| compound | symmetry | method | remark | result |
|---|---|---|---|---|
| NiPd3Te8 | C2/m | r2SCAN+rVV10 | - | CIE L* 89; a* -1; CIE b* 4; C* value in CIELAB color space 4 |
| tetragonal BaCaAs | I4/mmm, tetragonal | r2SCAN+rVV10 | metallic, and in good metals electrons carry most of the heat | K/G 1.40; vl 3.96 km s⁻¹; transverse wave speed cT 2.40 km s⁻¹; mean sound velocity vm 2.65 km s⁻¹; Debye temperature (ΘD) 248 K; minimum phonon thermal conductivity 0.48 W/(m K) |
| monoclinic Y2Ni2Ga | C2/c, monoclinic | DFT (r2SCAN) | - | elastic stiffness constant C44 32.9 GPa; elastic stiffness constant C55 44.7 GPa; elastic stiffness constant C66 38.9 GPa; elastic stiffness constant C15 -8.9 GPa; elastic stiffness constant C25 7.7 GPa; elastic stiffness constant C35 -7.4 GPa |
| monoclinic InAlSnF6 | Cm, monoclinic | r2SCAN+rVV10 | - | Sn 5s electron count per atom (filled states) 1.7; centroid of the occupied Sn 5s PDOS (E_VBM = 0) -3.95 eV; Sn 5p electron count per atom (filled states) 0.8; centroid of the occupied Sn 5p PDOS (E_VBM = 0) -4.30 eV; F 2p electron count per atom (filled states) 5.6; centroid of the occupied F 2p PDOS (E_VBM = 0) -4.69 eV |
| orthorhombic Ta3O8 | Pmma, orthorhombic | DFT (r2SCAN) | - | bulk modulus B 190 GPa |
| tetragonal ordered Hf0.5Zr0.5In | P4/mmm, tetragonal | DFT (r2SCAN) | - | nearest-neighbour bond length d(Hf–Zr) 3.12 Å; shortest In–In bond length 3.12 Å |
| Pr2NiZrO6 | P21/c | r2SCAN+U | 4f levels left out | E_above_hull 8 meV atom⁻¹; volumetric mass density 6.74 g/cm3; μ_net without 4f moments 0.00 μB per formula unit |
| hexagonal BiAuO2 | P63/mmc, hexagonal | r2SCAN shifted to the HSE06 gap | - | n∞ 2.45; ε_inf 5.98; optical constant n at 589 nm 2.60; birefringence in the long-wavelength limit 0.149; double refraction for 589 nm light 0.220; optical absorption edge at 1 μm⁻¹ (direct transitions only) 2.79 eV |
| orthorhombic Sc6PdAl5 | Cmmm, orthorhombic | DFT (r2SCAN) | - | ⟨V_Bader⟩(Sc) 12.3 Å³; ⟨V_Bader⟩(Pd) 27.1 Å³; ⟨V_Bader⟩(Al) 25.7 Å³ |
| tetragonal Sr2Ir3AgGa4 | P-4m2, tetragonal | DFT (r2SCAN) | - | volume per atom 20 Å³/atom |
| tetragonal La2GeWO8 | I-4, tetragonal | DFT (r2SCAN) | - | Ge 4p electron count per atom (filled states) 1.0; centroid of the occupied Ge 4p PDOS (E_VBM = 0) -3.05 eV; W 5d electron count per atom (filled states) 3.1; centroid of the occupied W 5d PDOS (E_VBM = 0) -4.77 eV; O 2p electron count per atom (filled states) 4.8; centroid of the occupied O 2p PDOS (E_VBM = 0) -2.29 eV |
| tetragonal HfTa5Mn4 | P4/mmm, tetragonal | DFT (r2SCAN) | - | R at λ = 450 nm 58 %; R at λ = 550 nm 57 %; R at λ = 633 nm 57 %; R at λ = 650 nm 57 % |
| triclinic C26H24N2O6 | P-1, triclinic | r2SCAN+rVV10 shifted to the HSE06 gap | - | refractive index at 589 nm in a direction 27° from the a axis 1.65; refractive index (589 nm, 15° from c) 2.01; refractive index at 589 nm in a direction 55° from the b axis 2.20 |
| orthorhombic ordered Ba1.5Sr1.5Au2 | Amm2, orthorhombic | DFT (r2SCAN) | - | DOS(EF) 0.70 per eV per atom |
| tetragonal AgCNH2S2 | I-42d, tetragonal | DFT (r2SCAN) | - | computed min. direct gap 2.25 eV |
| triclinic SrIrO3 | P-1, triclinic | DFT (r2SCAN) | - | volume per atom 13 Å³/atom |